LiBiO3 (space group #167) was studied in DFT (PBEsol), where its bulk modulus K equals 116 GPa.